Simulation summary

formula & case & theory & shortest distance from the molecule's H to the surface's W [Å] & height of the precursor's Hf above the undisturbed layer's top heavy atom [Å] & net Bader charge of the adsorbed molecule [e] \\
\hline
bare (110) face of tungsten & tetrakis(dimethylamido)hafnium adsorbed on a full inhibitor layer of 1,3-dimethylimidazol-2-ylidene (bound by IMe → C5H7N2* + ½ H2; 3.4 per nm²), less one molecule per cell,, 1.48 nm² of surface per supercell & r2SCAN+rVV10 & 2.75 & 1.9 & -0.06 \\